Computed values

PBEsol+D3(BJ) predicts that Ge3Se4 (C2/m) has a DOS within ~0.2 eV of E_F of 0.367 states/eV per atom.
TM gives the (010) surface of Ag2Al (P21/m) (6.0 Å film) a DOS within ~0.2 eV of E_F of 0.303 states/eV per atom.
DFT-HSE06 gives CaCoPdGe₂ (I-4m2) a DOS within ~0.2 eV of E_F of 0.349 states/eV per atom, a spin polarization ratio near the Fermi energy of 5.65 % and a highest spin magnetic moment among all atomic sites of 1.817 Bohr magnetons.
DFT-PBEsol predicts that the BaZn₂Al₅(010) surface (Immm) (11.0 Å thick film) (remark: doubtful) has a DOS within ~0.2 eV of E_F of 0.374 states/eV per atom.
AM05 gives the PtSeTe(010) surface (P2₁/m) (7.8 Å thick film) (remark: doubtful) a DOS within ~0.2 eV of E_F of 0.586 states/eV per atom.
DFT-PBEsol gives the Rb₃NiO₂(100) surface (P4₂/mnm) (12.5 Å thick film) a DOS within ~0.2 eV of E_F of 0.993 states/eV per atom, a spin polarization ratio near the Fermi energy of -92.78 % and a highest spin magnetic moment among all atomic sites of 0.831 Bohr magnetons.
DFT-PBEsol gives the NbCo₂Al₃(110) surface (P4/mmm) (8.0 Å thick film) a DOS within ~0.2 eV of E_F of 0.826 states/eV per atom.
optB88-vdW predicts that the Ir₃RhAl₄(100) surface (I4/mmm) (10.6 Å thick film) (remark: doubtful) has a DOS within ~0.2 eV of E_F of 0.327 states/eV per atom.
DFT-PBEsol gives the (100) surface of B19 TiPd (Pmma) (13.6 Å film) a DOS within ~0.2 eV of E_F of 1.338 states/eV per atom.
DFT-r2SCAN predicts that the NbV₂Ga₂(001) surface (C2/m) (4.8 Å thick film) has a DOS within ~0.2 eV of E_F of 0.574 states/eV per atom, a spin polarization ratio near the Fermi energy of 9.84 % and a highest spin magnetic moment among all atomic sites of 2.287 Bohr magnetons.
DFT-HSE06 gives YTaGe (P4/nmm) a DOS within ~0.2 eV of E_F of 0.839 states/eV per atom.
DFT-r2SCAN predicts that TiCrC (R3m) has a DOS within ~0.2 eV of E_F of 0.813 states/eV per atom and a Fermi velocity averaged over the Fermi surface of 2.399 10⁵ m/s.
DFT-r2SCAN gives a (010) film of Ti₅In (ca. 12 Å thick, outermost titanium exchanged for scandium) a DOS within ~0.2 eV of E_F of 0.828 states/eV per atom, a spin polarization ratio near the Fermi energy of 16.64 % and a highest spin magnetic moment among all atomic sites of 1.145 Bohr magnetons.
DFT-PBEsol gives the Ti₄CrGa₃(100) surface (I4/mmm) (6.4 Å thick film) a DOS within ~0.2 eV of E_F of 1.198 states/eV per atom.
GAM gives PtTe2 (C2/m) a DOS within ~0.2 eV of E_F of 0.319 states/eV per atom and a Fermi velocity averaged over the Fermi surface of 4.854 10⁵ m/s.
DFT (LDA) predicts that Nb₅Ir₄Pd (P4/mmm) has a DOS within ~0.2 eV of E_F of 0.825 states/eV per atom.
DFT-HSE06 predicts that the MgAgBi(001) surface (P4/nmm) (6.9 Å thick film) has a DOS within ~0.2 eV of E_F of 0.142 states/eV per atom.
r2SCAN+SOC gives Sc₄BBi₂ (I4/mmm) a DOS within ~0.2 eV of E_F of 0.680 states/eV per atom.
DFT (LDA) predicts that Mn₃Ga₂Al₂ (C2/m) has a DOS within ~0.2 eV of E_F of 0.573 states/eV per atom, a spin polarization ratio near the Fermi energy of -46.99 % and a highest spin magnetic moment among all atomic sites of 2.869 Bohr magnetons.
DFT-HSE06 predicts that Pd₂Te₃ (R-3c) has a DOS within ~0.2 eV of E_F of 0.403 states/eV per atom.
rev-vdW-DF2+U+SOC predicts that GdFe₂B₂ (I4/mmm) has a DOS within ~0.2 eV of E_F of 0.824 states/eV per atom, a highest spin magnetic moment among all atomic sites of 6.863 Bohr magnetons and a maximum absolute site-resolved orbital moment m_orb of 0.028 Bohr magnetons.
DFT (LDA) gives Ge₂Te₃ (R-3m) a DOS within ~0.2 eV of E_F of 0.553 states/eV per atom.
DFT-r2SCAN gives the Sr₂Ca₆Ir(111) surface (Fm-3m) (6.5 Å thick film) (remark: doubtful) a DOS within ~0.2 eV of E_F of 0.877 states/eV per atom.
DFT-PBEsol predicts that the HfPdCu(110) surface (P4/mmm) (4.7 Å thick film) has a DOS within ~0.2 eV of E_F of 0.695 states/eV per atom.